First-principles data

orthorhombic ScGe<sub>3</sub> [Cmcm, no. 63], neutral germanium vacancy defect (VGe) (site 2 of 3), 32-atom host supercell by HSE => N(E) within ~0.4 eV of E<sub>F</sub> 0.317 states/eV per atom
tetragonal UOSe [P4/nmm, no. 129], neutral uranium vacancy defect (VU), 24-atom host supercell by LDA+U => net spin magnetization integrated over the cell 11.21 Bohr magnetons, maximum site-projected spin moment 1.600 Bohr magnetons